| Compound | System | Theory | Remark | Result |
|---|---|---|---|---|
| Si(111) with one H on each top Si atom | etch step (*Si)GeF3 + HF(g) + H2O(g) → *SiH + GeF4(g) + H2O(g) (HF breaking the last Ge-Si back bond, with H2O as the proton's relay), 1.15 nm² cell | HSE06-D3(BJ)//r²SCAN+rVV10 | not checked against measurements | E_ads of both molecules together before reaction (negative if bound) -0.87 eV; reaction energy from the separated reactants to the separated products 0.54 eV; energy of the adsorbed products relative to the separated reactants, before desorption -0.15 eV; total desorption energy of both gaseous products 0.69 eV |
| α-cristobalite SiO2(101) at a single-silanol coverage of 4.9 groups/nm² | etch step (*O)3SiCl + HF(g) + H2O(g) → (*O)3SiF + HCl(g) + H2O(g) (HF replacing Cl, with H2O as the proton's relay), 1.63 nm² cell | r²SCAN+rVV10 | not checked against measurements | energy of co-adsorption of both molecules prior to reaction (exothermic negative) -1.30 eV; reaction energy from separated reactants to separated products -0.43 eV; E(separated products) − E(separated reactants) at the best site found -0.53 eV |